Simulation summary

[r²SCAN] NaNi2BiO4 [P4/nmm]: net magnetization = 0.00 μB/atom
[WC] trigonal ordered Hg0.5Zn0.5Te [P3m1] (remark: doubtful: the gap is so narrow that the bands may be crossed or inverted): calculated Eg (direct) = 0.037 eV
[GGA-PBEsol] 211 MAX phase vanadium aluminum carbide: atomic volume = 11.7 Å^3/atom
[LDA] rhombohedral ordered Ga0.4In0.2Al0.4N [R3m], +2% biaxial strain in the (0001) plane: calculated Eg (direct) = 2.067 eV
[GGA-PBEsol] hexagonal Mn6PbGe (manganese lead germanide) [P-6m2]: mean density of states in a window of roughly ±0.2 eV centred on EF = 1.078 states/eV per atom, near-EF spin polarization = 28.67 %, maximum local spin moment = 1.639 μB
[r²SCAN] tetragonal ordered RbCaAs0.5Sb0.5 [P4mm], +0.5% biaxial strain in the (001) plane: calculated Eg (direct) = 2.063 eV
[GGA-PBE] rhombohedral ordered Sc0.5In0.5N [R-3m], +1% biaxial strain in the (0001) plane: strain energy per atom = 3.126 meV per atom, avg. in-plane stress (+ = tension) = 3.986 GPa
[GGA-PBE] monoclinic intermetallic Ni3Sn2Bi2 [Cm]: calculated band gap = 0.00 eV